First-principles data

With vdW-DF3-opt2, we obtain for RhLiCs2Cl6 in P-3m1, No. 164 a lowest optical phonon frequency at Γ (imaginary shown as negative) of 46.44 cm-1.

With PET-OMAD-S (machine-learned potential), we obtain for Ti5Te in Cmmm, No. 65 (external pressure of 8 GPa) (remark: without LO-TO splitting) an ω_max(Γ) of 288 cm-1.

Calculations on AuSr2As in R-3m, No. 166 with r2SCAN yield a calculated density of 5.706 g/cc, an average nearest-neighbor distance ⟨dNN⟩ of 3.147 Å, an a of 4.631 Å, a lattice parameter c of 21.02 Å and a ⟨dNN⟩ (As site, 6-fold coordination) of 3.093 Å.

With HSE12, we obtain for ordered Sn0.25Si0.75 in P-4m2, No. 115 (external pressure of 0.5 GPa) a V/N of 23.0 Å³/atom.